DFT results

nickel monoxide in P6₃mc by r2SCAN meta-GGA → theoretical density 5.75 g/cm3, energy relative to competing phases 310 meV per atom, E_coh 4.60 eV atom⁻¹ [measured: NiO (Fm-3m): density = 6.7 g/cm³ (approximate), cohesive energy = 4.8 eV per atom]
Ta5Pt2 in I4/mmm by r2SCAN meta-GGA → formation energy per atom -0.40 eV atom⁻¹
(010) AlZr₃Ge₂Te₃ surface in Pmmn by r2SCAN meta-GGA (remark: on (010), nearest to Ge and Zr) → ΔE‡_diss(H₂*, r²SCAN) 0.27 eV, r2SCAN transition-state energy for H₂ dissociation -0.04 eV, r2SCAN dissociative adsorption energy of H₂ (adjacent fragments) -0.90 eV
AuO2 in Pnma, (001) surface by r²SCAN+rVV10 → electron work function 6.99 eV
BaCu₂O₄ in I4₁/a by the study of doping limits (r²SCAN, against HSE06's band edges) → E_pin(p-type) − E_VBM 0.47 eV, n-type doping limit below the conduction band minimum -0.80 eV
LaPb₆Bi in Fm3̄m by r2SCAN meta-GGA → magnetic moment per atom 0.00 μB per atom
Y₂Be₂SiO₇ in P2₁, site: Y1 by r²SCAN+U ΔSCF → Ce³⁺ Stokes shift 0.37 eV
kotulskite (palladium monotelluride) in P6₃/mmc by r²SCAN+rVV10 → computed band gap Eg 0.00 eV [measured: band gap = 0 eV (NiAs type, a metal, no gap)]
ordered Mg₀.₅Zn₀.₅Te in Pna2₁ by r2SCAN meta-GGA → magnetic moment per atom 0.00 μB per atom
RbHf₆N₇ in R3m by r2SCAN meta-GGA → rigidity modulus 116 GPa, Young modulus 291 GPa
Ti8SnSi15O48 in P1 by r2SCAN meta-GGA → computed band gap Eg 3.83 eV
LuAgTe₂ in P4̄2₁m, neutral V_Te center, Te-rich by r²SCAN+rVV10 → ΔEf 2.86 eV
Ba₂MgH₆ in Fm3̄m by r²SCAN+rVV10 → V/N 14.5 Å³/atom
NaGaSi₂O₆ in Pbca by BEEF-vdW → formation energy per atom -2.43 eV atom⁻¹
BaLa₃GeN₂ in Cmcm by r2SCAN meta-GGA → V/N 25.4 Å³/atom
NaCu₅S₃ in P6₃22 by r²SCAN+rVV10 → rigidity modulus 27 GPa, Young modulus 70 GPa